Calculated properties

| Compound | Symmetry | Case | Theory | Remark | Mean density of states in a window of roughly ±0.4 eV centred on EF [states/eV per atom] |
|---|---|---|---|---|---|
| IrPt₂CuAl₈ | C222 | neutral antisite Cu on the Al sublattice (CuAl) (next to 11 Al, 2 Cu and 2 Pt), 36 atoms/cell | r2SCAN meta-GGA | - | 0.354 |
| LaMo₂₃Ir₈ | I4̄m2 | - | r2SCAN meta-GGA | doubtful: the cell's symmetry or starting geometry may have kept it from a lower structure | 1.072 |
| Hf4S3Se3Te2 | P1 | neutral Se-on-S antisite (site 1 of 3), 24-atom cell | HSEsol | - | 0.113 |
| MgScSe₂ | R3m | - | DFT-LDA | - | 0.521 |